Simulation summary

vdW-DF3-opt1 predicts that CsMgBr3 [P63/mmc] has a calculated band gap of 4.14 eV.
sX-LDA predicts that Hg3Cd5S5Se3 [P3m1, trigonal] (keeping the Hg3Zn5S5Se3 lattice) has a calculated band gap of 0.78 eV.
PBEsol+DMFT predicts that SrRuCdH6 [R3m, rhombohedral] has a calculated band gap of 2.55 eV.
GGA-PBEsol gives Ti2RhNi [P4/mmm] (on the lattice of Sc2RhNi) a calculated band gap of 0.00 eV.
mBJ gives GaAl4As5 [I-4m2, tetragonal] a calculated band gap of 2.16 eV.
HSE predicts that Ca4Te3O [Pm-3m, cubic] has a calculated band gap of 2.39 eV.
HSE gives Ba2Sr2Ti2Te7Se [P1, triclinic] (2 GPa) a calculated band gap of 1.42 eV.
In the lab, unstrained HfO2 (amorphous) shows a band gap of 5.7 eV (electron energy loss spectroscopy). HSE predicts that hafnium(IV) oxide [P42/nmc, tetragonal] (-2.4% (001) biaxial strain) has a calculated band gap of 6.41 eV.
HSE predicts that barium monotelluride [R3m, rhombohedral] has a calculated band gap of 2.39 eV.
HSE12s predicts that Li2CdGeSe2Te2 [Fmm2, orthorhombic] has a calculated band gap of 1.43 eV.
GGA-PBEsol predicts that Hf3TiO8 [Immm, orthorhombic] has a calculated band gap of 2.64 eV.
HISS predicts that Hf3C2N [I4/mmm] has a calculated band gap of 0.00 eV.